Computed values

Hf2Ti3N4 (P-3m1) by DFT (r2SCAN) → density 8.96 g cm⁻³, signed distance to the hull of all other phases (positive above) 65 meV/atom, cohesive energy of the solid 6.84 eV per atom, DOS at EF 0.37 per eV per atom
Nb2PdIn (Pmma, orthorhombic) by DFT (r2SCAN) → density 9.51 g cm⁻³, signed distance to the hull of all other phases (positive above) -8 meV/atom, cohesive energy of the solid 5.16 eV per atom, DOS at EF 0.53 per eV per atom
Ho2Ir3Ga9 (Cmcm, orthorhombic) by DFT (r2SCAN) → density 11.11 g cm⁻³, signed distance to the hull of all other phases (positive above) -62 meV/atom, DOS at EF 0.25 per eV per atom
Er3Pd8Sb4 (Fm-3m, cubic) by DFT (r2SCAN) → density 10.81 g cm⁻³, signed distance to the hull of all other phases (positive above) 35 meV/atom, DOS at EF 0.56 per eV per atom
Ag2BeSnTe4 (I-42m, tetragonal) by r2SCAN+rVV10 → density 5.95 g cm⁻³, signed distance to the hull of all other phases (positive above) 59 meV/atom, cohesive energy of the solid 3.14 eV per atom, DOS at EF 0.06 per eV per atom
FeSn(BO3)2 (R-3) by r2SCAN+U → density 4.92 g cm⁻³, signed distance to the hull of all other phases (positive above) -24 meV/atom
LaZn4 (I4/mmm, tetragonal) by r2SCAN+rVV10 → density 6.97 g cm⁻³, cohesive energy of the solid 2.55 eV per atom, DOS at EF 0.63 per eV per atom
ZrVTc2 (Fm-3m, cubic) by DFT (r2SCAN) → density 9.06 g cm⁻³, signed distance to the hull of all other phases (positive above) 91 meV/atom, cohesive energy of the solid 6.05 eV per atom, DOS at EF 0.76 per eV per atom
NiCoV4O12 (C2, monoclinic) by r2SCAN+U → density 3.58 g cm⁻³, signed distance to the hull of all other phases (positive above) -1 meV/atom
Mn5Co6Ga (Immm) by DFT (r2SCAN) → density 8.45 g cm⁻³, signed distance to the hull of all other phases (positive above) 51 meV/atom, cohesive energy of the solid 4.09 eV per atom, DOS at EF 0.56 per eV per atom
KGa3Ge (I4mm, tetragonal) by r2SCAN+rVV10 → density 5.00 g cm⁻³, cohesive energy of the solid 3.01 eV per atom, DOS at EF 0.193 per eV per atom
AgInSnS4 (Imma) by r2SCAN+rVV10 → density 4.99 g cm⁻³, signed distance to the hull of all other phases (positive above) -30 meV/atom, cohesive energy of the solid 3.66 eV per atom; vs lab value: AgInSnS4 (spinel, Fd-3m): density 4.923 g/cm³ (X-ray density)